Simulation summary

compound & space group & functional & cell volume per atom [A^3/atom] \\
\hline
intermetallic Ti$_{5}$Ru$_{4}$Rh & P4/mmm, #123 & PET-OMAD-S (machine-learned potential) & 14 \\